formula; system; theory; remark; result
mono-Cl-terminated Si(100)-(2×1) (one Cl bonded to each dimer atom); "etch step Cl(g) → Cl (on its neighbour Si), with the surface's C-Si (the named bond) parted (the first reaction of Cl• near the C-Si dimer bond of (*Si)2(*SiCl)CCl; C in place of the reacting Si atom), 1.18 nm² surface cell"; HSE06-D3(BJ)//r2SCAN+rVV10 with a ωB97M-V cluster correction; "r2SCAN+rVV10 missed its lab check on barriers; another bond may react more easily; its electronic state is in doubt; semilocal DFT tends to lower or remove radicals' barriers; the etchant has already bound at the start; the saddle covers only part of the step; the saddle may be that of another motion"; reverse barrier 2.08 eV
dimerized Ge(100)-(2×1) with one OH at the same end of every dimer in the row and one H at the opposite end; etch step (*Ge)2(*GeH)Ge(OH) + HBr(g) → (*Ge)2(*GeH)GeBr + H2O(g) (HBr replacing OH), Ge site (starting bonds O 1.80, Ge 2.44, Ge 2.45, Ge 2.52 Å) whose 1.80 Å bond is broken, cell area 1.28 nm²; RPBE//r2SCAN+rVV10; "r2SCAN+rVV10 missed its lab check on barriers; a higher saddle may lie on the way; the saddle covers only a later part of the step; the saddle covers only part of the step"; reverse barrier (from the adsorbed products) 0.58 eV
Mo(110) with a terrace Cl density of 3.6 per nm²; etch step *MoO2Cl + *Cl → MoO2Cl2(g) (the Mo is an adatom, and takes Cl from the terrace), 1.12 nm² surface cell; RPBE//r2SCAN+rVV10; not checked against measurements; reverse barrier (from the adsorbed products) 0.08 eV
oxygen vacancy near the Al2O3/Ge(001) interface; 2.5 Å into the amorphous Al2O3 from interface 1, the upper (001) face of Ge against Al2O3, total charge +1, reaction: H in the O vacancy → the vacancy + H on a nearby anion; HISS; "one path at one site in one model; an end point may not be fully relaxed; more than one step, with one saddle converged; the path dips below its end; not checked against measurements"; reverse barrier 0.12 eV
LaF3(0001); ligand transfer F* + B(CH3)3 → CH3* + BF(CH3)2, which hands CH3 to a top La atom (originally bonded to 9 F), 1.33 nm² cell; ωB97M-V//r2SCAN+rVV10; "r2SCAN+rVV10 missed its lab check on barriers; a higher saddle may lie on the way; a lower path may exist; the barrier may be largely the molecule's release from another site; the saddle covers only a later part of the step; the saddle covers only part of the step"; reverse barrier (from the adsorbed products) 0.41 eV
near-interfacial O vacancy in the HfO2/GaAs(001) heterostructure (Ga-terminated substrate); 0.1 Å into the GaAs from interface 1, the upper cation-terminated (001) face of GaAs against HfO2, total charge 0, reaction: the O vacancy + H2 → 2 H on its cations; HISS; "one path at one site in one model; the products have a lower arrangement; not checked against measurements"; "reverse barrier 1.40 eV; reaction energy (final less initial state) 0.26 eV"
(0001)-oriented β-Si3N4 covered by OH and NH species at respective areal densities of 6.0 and 6.0 per nm²; etch step (*N)2(*NH)Si(OH) + HF(g) → (*N)2SiF(OH)···*NH2 (HF adding across the Si-N back bond (to *NH)), 1.50 nm² surface cell; HSE06-D3(BJ)//r2SCAN+rVV10 with a CCSD(T) cluster correction; "r2SCAN+rVV10 missed its lab check on barriers; the surface is metastable, as it has a lower form"; reverse barrier 0.25 eV
a Si dangling bond (backed by three Si) near the interface of HfO2 on Si(001); 0.7 Å into the Si from interface 2, the lower (001) face of Si against HfO2, total charge 0, reaction: Si-F + H2O → Si-OH + HF; r2SCAN meta-GGA; "one path at one site in one model; an end point may not be fully relaxed; more than one step, with one saddle converged; the path dips below its end; not checked against measurements"; reverse barrier 0.51 eV
V_N defect in the interface region of Al2SiO5 on GaN(0001); 6.2 Å into the GaN from interface 2, the N face, (000-1), of GaN against Al2SiO5, total charge +1, reaction: the N vacancy + H2 → 2 H on its cations; r2SCAN meta-GGA; "one path at one site in one model; the H2 is bound to the site; a doubtful saddle; no saddle lies above both ends; not checked against measurements"; reverse barrier 1.97 eV
H-covered Ge(001)-2×1; "reaction GeH3SiH3(g) + H* → GeH3* + SiH4(g) (exchange with a surface group; the two bonds swap partners) at a surface Sn atom next to Ge, 2.56 nm² cell"; r2SCAN+rVV10; "not checked against measurements; the path's product lies well above the lowest"; reverse barrier (from the adsorbed products) 0.91 eV
clean rutile-type SnO2(110); "etch step *SnBr + HBr(g) → *SnBr-Br + H (on 1 O) (HBr splitting its H-Br bond; once the site has reacted with 1 HBr), 1.29 nm² surface cell"; rev-vdW-DF2//r2SCAN+rVV10; "not checked against measurements; a higher saddle may lie on the way; other bonds change too; sensitive to the slab's thickness; the product isn't quite the equation's; the saddle covers only a later part of the step; the saddle covers only part of the step"; reverse barrier 0.33 eV
Ta(110) with a terrace F density of 0.8 per nm²; etch step *TaOF + *F → TaOF2(g) (the Ta is an adatom, and takes F from the terrace), 1.23 nm² surface cell; RPBE//r2SCAN+rVV10; "not checked against measurements; a higher saddle may lie on the way; its electronic state is in doubt; the product is barely a minimum"; reverse barrier (from the adsorbed products) 0.06 eV
OH- and H-covered (10-10) face of AlN (one OH on each topmost aluminum, one H on each topmost nitrogen); "etch step *Al + *NH2 + HCl(g) → *Al-Cl + NH3(g) (HCl turning NH2 into NH3; once the site has reacted with 1 HCl), 0.93 nm² surface cell"; r2SCAN+rVV10; "not checked against measurements; a barrierless path may exist; includes the relief of any strain from the step before; other bonds change too; the path doesn't form the gaseous product; the surface is metastable, as it has a lower form"; reverse barrier (from the adsorbed products) 2.77 eV
chlorinated m-HfO2(-111) with 9.2 Cl/nm²; ligand transfer Cl* + Al(CH3)3 → CH3* + AlCl(CH3)2, which hands CH3 to a top Hf atom (originally bonded to 4 O and 3 Cl), 1.31 nm² surface cell; ωB97M-V//r2SCAN+rVV10; "r2SCAN+rVV10 missed its lab check on barriers; a far lower form of the product probably exists; a lower path may exist; includes the strain of a crowded layer"; reverse barrier (from the adsorbed products) 0.92 eV
unmodified β-Ga2O3(010) surface; ligand transfer O* + NbCl5 → O-NbCl4* + Cl*, which hands Cl to a top Ga atom (originally bonded to 3 O), 1.37 nm² surface cell; r2SCAN+rVV10; "not checked against measurements; a barrierless path may exist; a higher saddle may lie on the way; includes a rearrangement of the surface; the surface is metastable, as it has a lower form"; reverse barrier 0.84 eV
amorphous SiO2 with 4.1 OH per nm²; etch step (*O)2SiF2 + HF(g) + NH3(g) → (*O)SiF3 + *OH + NH3(g) (HF breaking the Si-O back bond, with NH3 as the proton's relay), at a site where one Si atom starts bonded to F at 1.58, F at 1.58, O at 1.59, O at 1.61 Å, 1.45 nm² cell; rev-vdW-DF2//r2SCAN+rVV10; "r2SCAN+rVV10 missed its lab check on barriers; a barrierless path may exist; a higher saddle may lie on the way; one patch of a glass that a learned potential made; one site of one small amorphous model; the product is barely a minimum; the reference surface relaxed to a lower form; the saddle covers only a later part of the step; the saddle covers only part of the step; the surface is metastable, as it has a lower form"; reverse barrier (from the adsorbed products) 0.03 eV
a Si dangling bond (backed by three O) near the interface of SiO2 on Si(001); 3.1 Å into the amorphous SiO2 from interface 1, total charge 0, reaction: Si-Cl + H2O → Si-OH + HCl; r2SCAN meta-GGA; "one path at one site in one model; the top is that of the reactants' approach, before the bond breaks; the products have a lower arrangement; not checked against measurements"; reverse barrier 0.91 eV
a-Al2O3 with 7.2 F/nm²; ligand transfer F* + Sn(acac)2 → acac* + SnF(acac), which hands acac to a top Al atom (originally bonded to 2 O and 2 F), 1.11 nm² surface cell; rev-vdW-DF2//r2SCAN+rVV10; "r2SCAN+rVV10 missed its lab check on barriers; a higher saddle may lie on the way; one patch of a glass that a learned potential made; the surface is metastable, as it has a lower form"; reverse barrier (from an intermediate) 0.75 eV
H-covered (0001) surface of InN; "reaction NH3(g) + H* → NH2* + H2(g) (exchange with a surface group; the molecule's H atom bonds to the surface group's H atom, and the rest of the molecule stays on the surface) at a surface In atom, 0.75 ML H coverage, 1.30 nm² surface cell"; rev-vdW-DF2//r2SCAN+rVV10; "not checked against measurements; a higher saddle may lie on the way; the barrier may be largely the molecule's release from another site; the saddle covers only a later part of the step; the saddle covers only part of the step; the saddle may be that of another motion"; reverse barrier (from the adsorbed products) 0.35 eV